compound, symmetry, functional, result
EuZnIO₆, "P312, #149", r²SCAN, E_form -1.48 eV atom⁻¹
Ag₂BeGeSe₄, "I-4, #82", r²SCAN, energy offset between the first and second valence bands 0.23 eV